Simulation summary

According to r²SCAN+rVV10, the reaction GeH2(g) → GeH2* (addition to dangling bonds; the Ge atom bridges the two sites) at the two atoms of one dimer (bare Ge and bare Ge) on otherwise H-passivated Ge(001)-2×1 surface (2.56 nm² surface cell) has a d(Ge–Ge) in the product, shorter of two new bonds of 2.43 Å and a length of the longer of the two new Ge–Ge bonds in the product of 2.43 Å.